tetragonal SnGeSi4 [I-4m2] / r2SCAN0 / computed direct band gap: 1.613 eV